Calculated properties

Q: What does DFT-LDA give for trigonal TiS$_2$ in P$\bar{3}$m1, trigonal ((0001) in-plane biaxial strain of +3%) (remark: doubtful)?
A: The electronic density of states near the Fermi level (within about 0.2 eV) is 0.175 states/eV per atom.

Q: What does r2SCAN+rVV10 give for orthorhombic Ga$_2$Cd$_3$Pt$_3$ in Pmm2, orthorhombic (uniaxial strain ε = +1.6% along [001])?
A: The electronic density of states near the Fermi level (within about 0.2 eV) is 0.310 states/eV per atom.

Q: What does DFT-LDA give for orthorhombic ZrHf$_2$CN$_2$ in Imm2, orthorhombic ((001) in-plane biaxial strain of -1%)?
A: The electronic density of states near the Fermi level (within about 0.2 eV) is 0.256 states/eV per atom, the E$_{strain}$ is 4.439 meV per atom and the avg. in-plane stress (+ = tension) is -6.110 GPa.

Q: What does GGA-PBEsol give for orthorhombic Bi$_4$Mn$_2$MgCa in Pmm2, orthorhombic (external pressure of 2 GPa) (remark: doubtful)?
A: The electronic density of states near the Fermi level (within about 0.2 eV) is 0.503 states/eV per atom.

Q: What does GGA-PBEsol give for tetragonal Nb$_2$TiN$_3$ in I4/mmm, tetragonal?
A: The electronic density of states near the Fermi level (within about 0.2 eV) is 0.464 states/eV per atom.

Q: What does GGA-PBE give for monoclinic RuNb$_2$ZrSi$_4$ in Pm, monoclinic?
A: The electronic density of states near the Fermi level (within about 0.2 eV) is 0.591 states/eV per atom.

Task: estimate the optB88-vdW result for hexagonal ordered Hf$_{0.5}$Ti$_{0.5}$N in P$\bar{6}$m2, hexagonal.
Answer: electronic density of states near the Fermi level (within about 0.2 eV) 0.278 states/eV per atom

Q: What does GGA-PBEsol give for monoclinic CuCoGeSi in Pm, monoclinic (uniaxial strain ε = -0.8% along [010])?
A: The electronic density of states near the Fermi level (within about 0.2 eV) is 0.352 states/eV per atom, the E$_{strain}$ is 0.264 meV per atom and the uniaxial stress (tension positive) is -0.855 GPa.

Task: estimate the LAK result for NbTaCSi in R3m.
Answer: electronic density of states near the Fermi level (within about 0.2 eV) 0.628 states/eV per atom and mean Fermi velocity ⟨v$_F$⟩ 4.938 10⁵ m/s

Task: estimate the GGA-PBEsol result for L10 FeNi.
Answer: electronic density of states near the Fermi level (within about 0.2 eV) 0.645 states/eV per atom, mean Fermi velocity ⟨v$_F$⟩ 4.546 10⁵ m/s, electron spin polarization in an energy window around E$_F$ -31.21 % and largest local magnetic moment (spin contribution) 2.535 Bohr magnetons
When Fe0.5Ni0.5 (alloy, Fm-3m) is measured, the ordered moment is 2.54 μB (single crystal, for Fe, 300 K, disordered, neutron scattering).

Q: What does WC give for CuSe in F-43m (on the lattice of CuS)?
A: The electronic density of states near the Fermi level (within about 0.2 eV) is 0.623 states/eV per atom and the mean Fermi velocity ⟨v$_F$⟩ is 6.567 10⁵ m/s.

Task: estimate the r²SCAN result for HfNbCN in R3m (-1% uniaxial strain along [0001]).
Answer: electronic density of states near the Fermi level (within about 0.2 eV) 0.324 states/eV per atom and mean Fermi velocity ⟨v$_F$⟩ 6.751 10⁵ m/s

Task: estimate the PBEsol+D3(BJ) result for tetragonal GaAu$_2$ in I4/mmm, tetragonal.
Answer: electronic density of states near the Fermi level (within about 0.2 eV) 0.272 states/eV per atom and mean Fermi velocity ⟨v$_F$⟩ 10.72 10⁵ m/s

Q: What does revPBE give for orthorhombic TiVSi$_2$ in Pmmm, orthorhombic?
A: The electronic density of states near the Fermi level (within about 0.2 eV) is 0.695 states/eV per atom and the mean Fermi velocity ⟨v$_F$⟩ is 3.643 10⁵ m/s.

Q: What does r2SCAN+D4 give for Ag2Al3 in P-3m1 (-1.5% uniaxial strain along [0001])?
A: The electronic density of states near the Fermi level (within about 0.2 eV) is 0.267 states/eV per atom.

Q: What does LDA (VWN) give for orthorhombic AlRhAgPt in Pmmm, orthorhombic?
A: The electronic density of states near the Fermi level (within about 0.2 eV) is 0.786 states/eV per atom and the mean Fermi velocity ⟨v$_F$⟩ is 3.466 10⁵ m/s.

Task: estimate the DFT-LDA result for tetragonal PdCoFe$_2$ in P4/mmm, tetragonal.
Answer: electronic density of states near the Fermi level (within about 0.2 eV) 0.832 states/eV per atom, mean Fermi velocity ⟨v$_F$⟩ 3.029 10⁵ m/s, electron spin polarization in an energy window around E$_F$ -60.92 % and largest local magnetic moment (spin contribution) 2.781 Bohr magnetons

Task: estimate the DFT-LDA result for orthorhombic Ga$_4$NPAs$_2$ in Pmm2, orthorhombic.
Answer: electronic density of states near the Fermi level (within about 0.2 eV) 0.216 states/eV per atom

Q: What does GGA-PBE give for trigonal Sn$_2$CuCo in P$\bar{3}$m1, trigonal ((11$\bar{2}$0) in-plane biaxial strain of -2.4%)?
A: The electronic density of states near the Fermi level (within about 0.2 eV) is 0.605 states/eV per atom, the mean Fermi velocity ⟨v$_F$⟩ is 5.733 10⁵ m/s, the E$_{strain}$ is 9.450 meV per atom and the avg. in-plane stress (+ = tension) is -3.678 GPa.

Q: What does DFT-LDA give for a two-dimensional structure of CdSnSeTe?
A: The electronic density of states near the Fermi level (within about 0.2 eV) is 0.231 states/eV per atom.

Task: estimate the GGA-PBE result for tetragonal LiAsSe$_2$ in P4/mmm, tetragonal (remark: doubtful).
Answer: electronic density of states near the Fermi level (within about 0.2 eV) 0.165 states/eV per atom

Task: estimate the optB88-vdW result for rhombohedral ordered Ga$_2$Se$_{0.5}$Te$_{2.5}$ in R$\bar{3}$m, rhombohedral.
Answer: electronic density of states near the Fermi level (within about 0.2 eV) 0.412 states/eV per atom

Task: estimate the GGA-PBEsol result for rutile VO2 in P42/mnm (+0.8% biaxial strain in the (100) plane).
Answer: electronic density of states near the Fermi level (within about 0.2 eV) 0.508 states/eV per atom, electron spin polarization in an energy window around E$_F$ 88.43 %, largest local magnetic moment (spin contribution) 1.027 Bohr magnetons, E$_{strain}$ 1.042 meV per atom and avg. in-plane stress (+ = tension) 2.440 GPa

Q: What does DFT-LDA give for cubic Co$_2$P in Fm$\bar{3}$m, cubic ((001) biaxial strain, ε$_∥$ = +2.25%, ε$_⊥$ = 0) (remark: doubtful)?
A: The electronic density of states near the Fermi level (within about 0.2 eV) is 0.559 states/eV per atom.